First-principles data

formula  symmetry  theory  modulus of rigidity (G) [GPa]  modulus of elasticity in tension [GPa]
BaSc2Si3O10  P21/m  DFT (r2SCAN)  58  150
Ru4Rh5  R-3m  DFT (r2SCAN)  178  447